r2SCAN with a full core hole gives an O atom (neighbours Ga at 1.81 Å (which has 4 O), Zn at 1.92 Å (4 O), In at 2.17 Å (4 O); 3.32 Å from the defect) at an O vacancy (charge 0; the missing O was bonded to 2 In and 1 Ga; nearest metals In at 1.5 Å, Ga at 1.7 Å, In at 2.5 Å, Zn at 3.2 Å and In at 3.5 Å) in InGaZnO₄ in a low-density amorphous state at 5.53 g/cm³ (broadening width 1 eV, energies corrected to reproduce the experimental peak in ZnO) (remark: such values missed their lab check; a learned potential made the glass) a rising-edge energy at 0.25 Mb in the O K-edge absorption spectrum of 532.20 eV, an O K-edge absorption centroid position in the 528–548 eV window of 538.86 eV, an O K-edge XANES peak energy (peak 1 of 3) of 533.5 eV, an E_peak (O K-edge XAS, 2nd of 3 peaks) of 538.6 eV and an O K-edge XAS peak energy E_peak (3rd of 3) of 542.9 eV.